{"compound": "CH3C(CH2)NCCH3(ads) → CH3CNC(CH2)CH2(ads) + H(ads) on Al-terminated θ-phase CuAl2(001)", "method": "r2SCAN+rVV10//rev-vdW-DF2", "remark": "the same calculation in rev-vdW-DF2 missed its lab check", "energy barrier for the surface reaction from the adsorbed initial state [eV]": 1.40}